Simulation summary

When the neutral point defect v$_{La}$ (7-fold site) in La$_{5}$Pb$_{3}$Sb in P6$_{3}$/mcm (36-atom supercell) is calculated with PBEsol, the electronic density of states near the Fermi level (within about 0.4 eV) is 0.907 states/eV per atom.
When the neutral point defect v$_{Sr}$ in Sr$_{3}$GeO$_{5}$ in P$\bar{4}$3m (pure-element reservoirs, 36-atom supercell) is calculated with r2SCAN+D3(BJ)-ATM, the formation enthalpy is 8.02 eV.
We ran r²SCAN on the (010) surface of Y$_{3}$FeAg in P2$_{1}$/m (film thickness 5.7 Å) and found that its avg. NN distance r$_{NN}$ is 2.602 Å, its film thickness (nucleus to nucleus) is 4.271 Å and its separation of the closest pair of atoms is 2.236 Å.
When the point defect Nb$_{Al}$ in Co$_{2}$AlSi$_{2}$ in P$\bar{3}$m1 (1 of 6 replaced) is calculated with r2SCAN+rVV10, the electronic density of states near the Fermi level (within about 0.4 eV) is 0.282 states/eV per atom.
We ran PBEsol on the (101) surface of Au8Al in I4/mmm (7.2 Å film) and found that its avg. NN distance r$_{NN}$ is 2.686 Å, its film thickness (nucleus to nucleus) is 5.647 Å and its separation of the closest pair of atoms is 2.625 Å.
We ran PBEsol on the point defect In$_{Si}$ in YAu$_{2}$Si$_{2}$ in I4/mmm (1 of 10 replaced) and found that its ΔE$_{sub}$ is 0.70 eV.
When the point defect Mn$_{Mo}$ in NbMoSi in P$\bar{6}$2m (11.1% Mn substitution) is calculated with AM05, the electronic density of states near the Fermi level (within about 0.4 eV) is 0.432 states/eV per atom.
We ran r²SCAN on the (10$\bar{1}$0) surface of Sc$_{2}$SiTe in R$\bar{3}$m (film thickness 5.7 Å) and found that its WF is 3.33 eV.
When the (010) surface of La2Fe2Al2C in C2/m (6.3 Å film) is calculated with LDA, the WF is 3.79 eV.
When Zr$_{3}$Ni$_{4}$Ge$_{2}$Si$_{2}$ in Immm is calculated with AM05, the electronic density of states near the Fermi level (within about 0.4 eV) is 0.416 states/eV per atom.
When the point defect W$_{In}$ in rock-salt InTe (1 of 16 replaced) is calculated with PBEsol, the electronic density of states near the Fermi level (within about 0.4 eV) is 0.416 states/eV per atom.
When Re substituting for W in TiNbWAl5 in P4/mmm (1 in 4) is calculated with HSE06, the ΔE$_{sub}$ is 0.13 eV.